Simulation summary

formula, space group, system, theory, remark, result
CaPb3, Pm-3m, "neutral Ca-on-Pb antisite, 32-atom cell", LAK, doubtful, electronic DOS in a window of about ±0.4 eV centered on the Fermi energy 0.528 states/eV per atom
ZnGa2SnN4, Pmm2, -, r2SCAN+rVV10, -, calculated max. energy gap near E_F 0.219 eV; calculated energy gap between occupied and unoccupied states 0.219 eV
orthorhombic Ag3Ni5, Cmmm, -, HISS, -, magnetization M 0.61 μ_B/atom
cubic Co11Si5, Pm-3m, -, DFT (r2SCAN), doubtful, orbital magnetic moment of the most magnetic element 0.034 μ_B
rhombohedral ordered Cd0.25Hg0.75Te, R3m, "Li_Hg defect (site 2 of 3), on 1 of 12 sublattice sites", DFT (PBEsol), -, energy of substitution -0.77 eV
cubic IrScBa2O6, Fm-3m, "neutral Ba_i defect, 30 atoms per supercell, pure elements as reference", BEEF-vdW, doubtful: it includes the strain energy of another functional's geometry, E_f 8.21 eV
(010) monoclinic Al2GaCa2 surface, C2/m, 4.5 Å thick, hybrid DFT (HSE06), -, calculated bandgap 0.00 eV
(001) monoclinic Ba3Si2As4 surface, C2/c, 9.7 Å thick, HISS+SOC, doubtful: it includes the strain energy of another functional's geometry, surface energy 0.39 J m-2
tetragonal SnMgP, P4/nmm, -, r2SCAN+SOC, -, calculated bandgap 0.00 eV
(100) orthorhombic CuRb2Cl2Br2 surface, Cmce, 8.1 Å thick, DFT (PBEsol), doubtful, magnetization M 0.14 μ_B/atom
trigonal HgCd3Mg2Te6, P3m1, "neutral V_Mg defect (site 2 of 2), 36 atoms per supercell, pure elements as reference", BEEF-vdW, -, E_f 3.55 eV
orthorhombic BiSeCl, Pnma, -, r2SCAN+D4, -, electron effective mass m* 0.39 m_0
tetragonal PtCuSrGe2, I-4m2, "Si_Ge defect, on 1 of 10 sublattice sites", DFT (r2SCAN), -, electronic DOS in a window of about ±0.4 eV centered on the Fermi energy 0.432 states/eV per atom
(11-20) rhombohedral Ga4BAs3Sb2 surface, R3m, 6.0 Å thick, hybrid DFT (HSE06), -, CBM depth below vacuum 4.69 eV
In4AlPAs4, I-4m2, "(100) surface, 6.3 Å film", DFT (PBEsol), -, calculated E_g (direct) 0.734 eV
SrSiO3, Pm-3m, -, hybrid DFT (HSE06), -, calculated max. energy gap near E_F 4.694 eV; calculated energy gap between occupied and unoccupied states 4.694 eV